First-principles data

We ran r2SCAN on LaCuAu (space group P-6m2) (remark: metallic, and in good metals electrons carry most of the heat) and found that its K/G is 4.34, its compressional wave velocity is 3.30 km s⁻¹, its transverse elastic wave velocity v_t is 1.39 km s⁻¹, its mean sound velocity v_m is 1.57 km s⁻¹, its Debye temperature θ_D is 165 K and its minimum lattice contribution to the thermal conductivity is 0.42 W/(m·K).
We ran r²SCAN+rVV10 on Cs2(C6HO4Cl2)2(C6H2O4Cl2)·6H2O (space group P-1) and found that its K/G is 2.09, its compressional wave velocity is 3.87 km s⁻¹, its transverse elastic wave velocity v_t is 2.09 km s⁻¹, its mean sound velocity v_m is 2.33 km s⁻¹, its Debye temperature θ_D is 306 K and its minimum lattice contribution to the thermal conductivity is 0.87 W/(m·K).
We ran r2SCAN on SrRh2InGe (strontium rhodium indium germanide) (space group P4/nmm) (remark: metallic, and in good metals electrons carry most of the heat) and found that its K/G is 2.71, its compressional wave velocity is 4.52 km s⁻¹, its transverse elastic wave velocity v_t is 2.25 km s⁻¹, its mean sound velocity v_m is 2.52 km s⁻¹, its Debye temperature θ_D is 276 K and its minimum lattice contribution to the thermal conductivity is 0.68 W/(m·K).
When Hf2Co12Si7 (hafnium cobalt silicide) (space group P-6) is calculated with r2SCAN (remark: metallic, and in good metals electrons carry most of the heat), the K/G is 2.16, the compressional wave velocity is 6.40 km s⁻¹, the transverse elastic wave velocity v_t is 3.42 km s⁻¹, the mean sound velocity v_m is 3.82 km s⁻¹, the Debye temperature θ_D is 500 K and the minimum lattice contribution to the thermal conductivity is 1.4 W/(m·K).
When Sr3InGaSi2 (strontium indium gallium silicide) (space group Imm2) is calculated with r2SCAN (remark: metallic, and in good metals electrons carry most of the heat), the K/G is 1.37, the compressional wave velocity is 4.60 km s⁻¹, the transverse elastic wave velocity v_t is 2.80 km s⁻¹, the mean sound velocity v_m is 3.09 km s⁻¹, the Debye temperature θ_D is 301 K and the minimum lattice contribution to the thermal conductivity is 0.61 W/(m·K).
When Rh5Pt2 intermetallic (space group I4/mmm) is calculated with r2SCAN (remark: metallic, and in good metals electrons carry most of the heat), the K/G is 2.21, the compressional wave velocity is 5.45 km s⁻¹, the transverse elastic wave velocity v_t is 2.89 km s⁻¹, the mean sound velocity v_m is 3.23 km s⁻¹, the Debye temperature θ_D is 397 K and the minimum lattice contribution to the thermal conductivity is 1.1 W/(m·K).
We ran r2SCAN on Nb4Mo5 intermetallic (space group P-3m1) (remark: metallic, and in good metals electrons carry most of the heat) and found that its K/G is 2.47, its compressional wave velocity is 6.11 km s⁻¹, its transverse elastic wave velocity v_t is 3.13 km s⁻¹, its mean sound velocity v_m is 3.51 km s⁻¹, its Debye temperature θ_D is 409 K and its minimum lattice contribution to the thermal conductivity is 1.1 W/(m·K).
We ran r2SCAN on uranium digermanide (UGe2) (space group Cmmm) (remark: metallic, and in good metals electrons carry most of the heat) and found that its K/G is 1.44, its compressional wave velocity is 3.96 km s⁻¹, its transverse elastic wave velocity v_t is 2.38 km s⁻¹, its mean sound velocity v_m is 2.63 km s⁻¹, its Debye temperature θ_D is 283 K and its minimum lattice contribution to the thermal conductivity is 0.63 W/(m·K).